Within ωB97M-V//r²SCAN+rVV10, the reaction Al(tfac)* + F* + Htfac(g) → Al(tfac)2* + HF(g) (tfac = trifluoroacetylacetonate) at a top Al atom (originally bonded to 6 F) on sixfold-coordinated site on the α-AlF3 (01-12) surface (1.92 nm² cell) (remark: not checked against measurements; a state may be metastable) is found to have a reaction energy of the ligand's uptake of -0.07 eV.
Within rev-vdW-DF2//r²SCAN+rVV10, the reaction NiI* + F* + HI(g) → NiI2* + HF(g) at a top Ni atom (originally bonded to 5 F) on NiF2 surface with (110) orientation (1.20 nm² cell) (remark: not checked against measurements; its electronic state is in doubt) is found to have a reaction energy of the ligand's uptake of 0.35 eV.
The reaction Co(HCOO)* + HCOOH(g) → Co(HCOO)2* + 0.5 H2(g) at the added Co atom (originally bonded to 3 Co) on Co(0001) surface with an adatom (1.31 nm² cell) was studied in RPBE//r²SCAN+rVV10 (remark: not checked against measurements; a state may be metastable), where its reaction energy of the ligand's uptake equals -0.14 eV.
The reaction Al(OH)* + F* + H2O(g) → Al(OH)2* + HF(g) at a top Al atom (originally bonded to 3 F and 3 O) on F-terminated α-Al2O3(0001) (10.2 F/nm²) (in a rebuilt form of the surface, 1.37 nm² cell) was studied in r²SCAN+rVV10 (remark: not checked against measurements; the surface has many rebuilt forms, and lower ones may exist), where its reaction energy of the ligand's uptake equals 0.11 eV.
Within RPBE//r²SCAN+rVV10, the reaction Zn(HCOO)* + F* + HCOOH(g) → Zn(HCOO)2* + HF(g) at the added Zn atom (originally bonded to 5 F) on ZnF2(110) with a single ZnF2 unit added (1.65 nm² cell) (remark: not checked against measurements) is found to have a reaction energy of the ligand's uptake of 0.06 eV.
The reaction Co* + CF3COOH(g) → Co(CF3COO)* + H* (on O) at a top Co atom (originally bonded to 5 O) on bare CoO(100) (1.42 nm² cell) was studied in HSE06-D3(BJ)//r²SCAN+rVV10 (remark: not checked against measurements), where its reaction energy of the ligand's uptake equals -1.66 eV.
The reaction Pb* + TMEDA(g) → Pb(TMEDA)* (TMEDA = tetramethylethylenediamine) at a top Pb atom (originally bonded to 7 F) on β-PbF2(111) (1.35 nm² cell) was studied in rev-vdW-DF2//r²SCAN+rVV10 (remark: not checked against measurements), where its reaction energy of the ligand's uptake equals -0.97 eV.
The reaction Co(dmae)* + Cl* + Hdmae(g) → Co(dmae)2* + HCl(g) (dmae = 2-dimethylaminoethoxide) at a top Co atom (originally bonded to 5 Cl) on CoCl2 surface with (10-14) orientation (1.49 nm² cell) was studied in RPBE//r²SCAN+rVV10 (remark: not checked against measurements), where its reaction energy of the ligand's uptake equals 0.56 eV.